Computed values

Compound & Space group & Functional & Result \\
\hline
hexagonal SrNiO₃ & No. 186 & r2SCAN+U & absolute value of eQV_zz/h at the nickel nucleus 6.36 MHz; highest nuclear quadrupole resonance frequency of nickel 3.18 MHz; main component V_zz of the EFG tensor at O -12.9 ×10²¹ V/m²; EFG asymmetry parameter η at the O site 0.10; absolute value of eQV_zz/h at the oxygen nucleus 7.99 MHz; highest nuclear quadrupole resonance frequency of oxygen 2.39 MHz \\
monoclinic Hf₆C₃ON₂ & No. 12 & r2SCAN meta-GGA & enthalpy of formation -1.7 eV per atom \\
ilmenite-type LiTaO₃ & No. 148 & r2SCAN meta-GGA & m_h (∥ ab) 1.9 m_e; c-axis hole effective mass 4.5 m_e \\
PdAu3 & I4/mmm & r2SCAN meta-GGA & plasma frequency 7.13 eV; Fermi-surface rms average of v_F 10.6 ×10⁵ m/s; ρ·λ 10.7 ×10⁻¹⁶ Ω m²; minimum plasma frequency 7.03 eV; max. plasma freq. 7.32 eV; resistivity scaling figure of merit ρλ for the best axis 10.1 ×10⁻¹⁶ Ω m² \\